Simulation summary

formula, space group, theory, remark, result
Al2VTe4, "Cmmm, #65", r2SCAN+rVV10, -, K0 52 GPa
LiSn2As3, "Cmc21, #36", r2SCAN, -, calculated energy band gap 0.00 eV
Sc5Re2O12, "C2/m, #12", r2SCAN, -, G 49 GPa; tensile modulus 133 GPa
CuBe2AlS4, "Pmn21, #31", DD-RSH-CAM with spin-orbit coupling, -, calculated energy band gap 4.71 eV
Sr3MgBe5As6, P31m, r2SCANh, -, E_f -0.79 eV/atom
In2GaBAs4, I-4, HSE06, -, calculated energy band gap 1.21 eV
Na2MgSiSe4, C2, "r2SCAN, without spin-orbit coupling, over all directions", -, electron effective mass m* 0.28 m0
Pr3NiCl3, "I4132, #214", r2SCAN+rVV10, 4f levels left out, calculated energy band gap 0.00 eV